an O vacancy near the interface of amorphous HfO2 on monolayer MoS2, 5.2 Å into the amorphous HfO2 from interface 1, at a site bonded to 4 Hf
functional: HSE06+D3(BJ)
remark: one site in one model; this method missed its lab check
isotropic part of the 177Hf hyperfine tensor at the atom with the largest spin, charge state +1: 101.2 MHz

O vacancy near the interface of HfO2/SiO2 on Si(110), site bound to 3 Hf in a-HfO2, 3.5 Å away from interface 2, the first between SiO2 and HfO2
functional: HSE06
remark: one site in one model; the defect moves or rebonds away from this site; this method missed its lab check
isotropic part of the 177Hf hyperfine tensor at the atom with the largest spin, charge state +1: 195.6 MHz

H interstitial near the amorphous HfO2/amorphous In3GaZn2O8 interface, host a-HfO2, depth from interface 2: 6.2 Å, bonded neighbors: 1 O at q = +1, 3 Hf at q = -1
functional: HSE06
remark: one site in one model; the H stays a proton, with its electrons on the stack's own atoms; a charge may be bound only by the small cell; this method missed its lab check
isotropic part of the 177Hf hyperfine tensor at the atom with the largest spin, charge state 0: 57.5 MHz

H interstitial near the amorphous HfO2/amorphous SiO2 interface, host a-SiO2, depth from interface 2: 0.7 Å, bonded neighbors: 1 O at q = +1, 1 Hf at q = -1
functional: HSE06
remark: one site in one model; the H stays a proton, with its electrons on the stack's own atoms; this method missed its lab check
isotropic part of the 177Hf hyperfine tensor at the atom with the largest spin, charge state 0: 185.0 MHz